Calculated properties

crystal & space group & system & method & remark & result \\
\hline
trigonal BiNa2RbCs3As & P3m1, no. 156 & - & r²SCAN & - & calculated smallest direct gap 0.449 eV \\
orthorhombic Sr2CdPBi & Cmc21, no. 36 & on the lattice of Ca2CdPBi & LDA & doubtful: the gap is so narrow that the bands may be crossed or inverted & calculated smallest direct gap 0.142 eV \\
Cd2Hg2ZnSe3S2 & Cm & +2% biaxial strain in the (100) plane, other dimensions held & GW (G₀W₀@r2SCAN) & - & calculated smallest direct gap 0.780 eV \\
orthorhombic Al4GeO4 & Cmc21, no. 36 & - & HSE & - & calculated smallest direct gap 3.547 eV \\
tetragonal ZrAg2MgSe4 & I-4, no. 82 & - & HSE & - & calculated smallest direct gap 2.975 eV; hole mass (harmonic mean over directions) 1.107 m_e \\
hexagonal LaFCl2 & P63/mmc, no. 194 & +1.6% biaxial strain in the (0001) plane, other dimensions held & r2SCAN+D3(BJ) & doubtful: two programs disagree under rev-vdW-DF2 & calculated smallest direct gap 4.682 eV \\
trigonal Li2SiF6 & P321, no. 150 & on the lattice of Li2GeF6 & GW (G₀W₀@r2SCAN) & - & calculated smallest direct gap 13.05 eV \\
beta-Li3N & P63/mmc, no. 194 & +3% shear strain between [11-20] and [1-100] & HSE & - & calculated smallest direct gap 3.365 eV; hole mass (harmonic mean over directions) 1.065 m_e; energy relative to the unstrained cell 1.137 meV/atom; shear stress 1.363 GPa \\